Computed values

crystal & space group & case & functional & remark & result & measured \\
\hline
Al2Ga2NPAs2 & C2 & - & PET-MAD-S 1.6 (machine-learned potential) & - & Hill-averaged shear modulus G$_H$ 55.13 GPa; VRH Young's modulus 137.4 GPa; mixing enthalpy with respect to I$\bar{4}$2m Ga$_4$NPAs$_2$ and I$\bar{4}$2m Al$_4$NPAs$_2$ -1.421 meV/atom; Poisson's ratio from the Hill-averaged bulk and shear moduli 0.246; empirical-model Hv 8.324 GPa; isotropic aggregate V$_P$ 6.143 km s⁻¹ & - \\
(001)-oriented CsAu$_2$F$_7$ surface & C2/c, No. 15 & 12.6 Å slab & r2SCAN+D3(BJ)-ATM & - & VBM depth below vacuum 8.15 eV & - \\
Ti$_6$CuTe$_2$ & - & (10$\bar{1}$0)-oriented slab, ≈12-Å-thick layer, indices in the ordered crystal's lattice basis & mBEEF & doubtful: the cells may be in different spin or electronic states, so their differences needn't come from the stated change & electron work function 3.77 eV & - \\
(010)-oriented Rh2O3(II)-type indium oxide surface & - & 11.1 Å slab & DFT (PBEsol) & - & electron affinity (EA) 6.14 eV & In2O3 (Ia-3): electron affinity = 4.5 eV \\
Mg$_3$AgZn$_8$ & P3m1, No. 156 & - & DFT (r2SCAN) & - & N(E) within ~0.4 eV of E$_F$ 0.230 states/eV per atom & - \\
(100)-oriented LaRu$_2$GeP surface & I4mm, No. 107 & 8.3 Å slab & SG4 & - & computed electronic band gap 0.00 eV & - \\
SrO3 & Aea2 & (100) surface, 14.7 Å film & mBEEF & - & VBM depth below vacuum 4.45 eV & - \\
CaPdAgZn & R3m, No. 160 & - & hybrid DFT (HSE06) & doubtful: it includes the strain energy of another functional's geometry & formation energy -0.47 eV/atom & - \\
(311)-oriented fluorite calcium fluoride surface & - & 9.8 Å slab & DFT (PBEsol) & - & VBM depth below vacuum 7.47 eV & CaF2 (Fm-3m): ionisation energy = 11.96 eV (printed as work function, counted from valence band top) \\
CaInAlF$_6$ & P312, No. 149 & neutral Cu$_{i}$ center, 27-atom cell, μ$_i$ = μ$_i$(pure element) & MACE-MPA-0 (machine-learned potential) & - & formation energy 2.26 eV & - \\
antimony telluride & Fdd2, No. 43 & - & DFT (r2SCAN) & doubtful: it relaxed to a cell whose proportions differ from the given one's by over 8% & hole effective mass (harmonic mean over directions) 0.154 m0 & Sb2Te3 (trigonal, R-3m): hole mass = 0.34 m_e (density-of-states) \\
(11$\bar{2}$0)-oriented KMnSbI$_6$ surface & P312, No. 149 & 7.6 Å slab & hybrid DFT (HSE06) & - & magnetization M 0.56 μB/atom & - \\
YbH$_2$O$_2$Cl & P2$_1$/m, No. 11 & S$_{Cl}$ center, 1 in every 4 substituted & DFT (r2SCAN) & doubtful & N(E) within ~0.4 eV of E$_F$ 2.247 states/eV per atom & - \\
ZrCoNiSn & F$\bar{4}$3m, No. 216 & - & hybrid DFT (HSE06) & - & N(E) within ~0.2 eV of E$_F$ 0.693 states/eV per atom; avg. Fermi velocity v$_F$ 3.320 10⁵ m/s & - \\
KFeAs & P4/nmm & (100) surface, 9.6 Å film & SCAN+rVV10 & - & magnetization M 0.75 μB/atom & - \\
(11$\bar{2}$0)-oriented BaAgBi surface & P$\bar{6}$m2, No. 187 & 12.2 Å slab & DFT (r2SCAN) & - & average nearest-neighbor distance ⟨d$_{NN}$⟩ 3.029 angstrom; separation of the film's two opposite outermost atomic planes 10.19 angstrom; minimum interatomic distance 2.750 angstrom & - \\
Ba$_3$InS$_4$Cl & I4/mcm, No. 140 & neutral Cl$_{S}$ center, calculated in a cell of 36 atoms & DFT (r2SCAN) & - & computed widest band gap in the vicinity of the Fermi level 2.089 eV; computed gap between the highest occupied and lowest unoccupied levels 0.740 eV & - \\
TaIrCoAl & P4mm, No. 99 & neutral Al$_{Ta}$ center, 32-atom cell, μ$_i$ = μ$_i$(pure element) & DFT (r2SCAN) & - & formation energy 0.13 eV & - \\
(11$\bar{2}$0)-oriented ScSH surface & P$\bar{6}$m2, No. 187 & 6.9 Å slab & hybrid DFT (HSE06) & - & computed minimum direct band gap 2.418 eV & - \\
stannite copper zinc germanium selenide & I$\bar{4}$2m, No. 121 & Ga$_{Zn}$ center, 1 in every 4 substituted & DFT (r2SCAN) & - & computed gap between the highest occupied and lowest unoccupied levels 0.000 eV & - \\
ordered Cd$_{0.5}$Hg$_{0.5}$S & P$\bar{4}$m2, No. 115 & - & SCAN+rVV10 & doubtful: it includes the strain energy of another functional's geometry & formation energy -0.48 eV/atom & - \\
(100)-oriented AgZnVO$_4$ surface & I$\bar{4}$, No. 82 & 12.6 Å slab & hybrid DFT (HSE06) & - & average nearest-neighbor distance ⟨d$_{NN}$⟩ 1.812 angstrom; separation of the film's two opposite outermost atomic planes 12.55 angstrom; minimum interatomic distance 1.629 angstrom & - \\
(11$\bar{2}$0)-oriented MgAcReO$_6$ surface & P312, No. 149 & 5.2 Å slab & TASK & - & electron affinity (EA) 4.15 eV & - \\
Mn$_2$Fe$_3$Co$_6$Ge & Immm, No. 71 & - & DFT (r2SCAN) & - & N(E) within ~0.4 eV of E$_F$ 0.332 states/eV per atom; near-E$_F$ spin polarization 30.62 %; maximum site-projected spin moment 3.375 Bohr magnetons; mixing enthalpy with respect to Immm Mn$_5$Co$_6$Ge and Immm Fe$_5$Co$_6$Ge -21.00 meV/atom & - \\